DFT results

Formula; Symmetry; Theory; Result
Ga4PAsSb2; I-4; r2SCAN; "crystallographic density Dx 5.244 g/cc; average nearest-neighbor distance 2.460 Å; a-axis length 5.849 Å; cell length c 11.63 Å; mean distance d_avg of the 4 nearest atoms from the Ga site 2.532 Å"
SrCaS4; P2/c; HSE06; "crystallographic density Dx 2.848 g/cc; average nearest-neighbor distance 2.391 Å; a-axis length 8.719 Å; b-axis length 4.534 Å; cell length c 8.580 Å; conventional unit cell angle β 118.4 deg"
As3P; P-1; r²SCAN+D3(BJ); "crystallographic density Dx 4.727 g/cc; average nearest-neighbor distance 2.349 Å; a-axis length 5.765 Å; b-axis length 5.816 Å; cell length c 5.818 Å; average bond length from P to its 3 closest atoms 2.350 Å"
Ti2Pt2S6TeSe; Cm; r²SCAN+D3(BJ); "crystallographic density Dx 5.998 g/cc; average nearest-neighbor distance 2.384 Å; a-axis length 11.76 Å; b-axis length 7.053 Å; cell length c 8.020 Å; conventional unit cell angle β 132.6 deg"